Computed values

PaC [Fm-3m]
functional: r2SCAN
ħω_p (intraband, unscreened): 5.61 eV
lowest plasmon energy ħω_pl: 5.39 eV
interband absorption onset energy: 0.91 eV
absorptance averaged over the solar spectrum in the opaque limit: 51 %
daylight transmittance of a 10 nm film: 41 %
absorptive part ε2 of the interband dielectric function averaged from 800 to 2500 nm: 7.0

Y4C2SbS [P-6m2]
functional: r2SCAN
ħω_p (intraband, unscreened): 3.12 eV
lowest principal unscreened plasma frequency: 0.63 eV
lowest plasmon energy ħω_pl: 16.11 eV
absorptance averaged over the solar spectrum in the opaque limit: 58 %
daylight transmittance of a 10 nm film: 43 %
spectral width of the hyperbolic regime: 0.26 eV

LaMg11 [I41/amd]
functional: r2SCAN
ħω_p (intraband, unscreened): 3.00 eV
lowest principal unscreened plasma frequency: 2.94 eV
lowest plasmon energy ħω_pl: 10.58 eV
Q_LSP (−ε′/ε″) at 633 nm: 1.1
absorptance averaged over the solar spectrum in the opaque limit: 24 %
daylight transmittance of a 10 nm film: 21 %

Sc6In2CO [Fm-3m]
functional: r2SCAN
ħω_p (intraband, unscreened): 2.88 eV
lowest plasmon energy ħω_pl: 0.61 eV
interband absorption onset energy: 0.78 eV
width of the transparent window on the high-energy side of the plasmon: 0.17 eV
absorptance averaged over the solar spectrum in the opaque limit: 53 %
daylight transmittance of a 10 nm film: 24 %